We ran r2SCAN+rVV10 shifted to the HSE06 gap on RbNp2Br7 (Cmmm, no. 65) and found that its refractive index along the a axis at 589 nm is 1.88, its b-axis refractive index at 589 nm is 1.87 and its refractive index nc at 589 nm is 1.88.
When LaNiC (P-1, no. 2) is calculated with r2SCAN, the absorptive part of the interband relative permittivity at 3 eV is 11 and the absorptive part of the interband relative permittivity at 5 eV is 5.6.
We ran r2SCAN on LiAuSn (P63/mmc, no. 194) and found that its electronic density of states N(EF) with SO coupling is 0.26 per eV per atom.
When NaMnHfS4 (Cm, no. 8) is calculated with r2SCAN, the Vzz(Na) is -0.70 ×10²¹ V/m², the sodium electric field gradient (EFG) asymmetry parameter is 0.35, the magnitude of e²qQ/h at the Na site is 1.77 MHz, the highest zero-field quadrupole resonance frequency of the Na nuclei is 0.901 MHz, the Vzz(Mn) is 2.11 ×10²¹ V/m² and the manganese electric field gradient (EFG) asymmetry parameter is 0.25.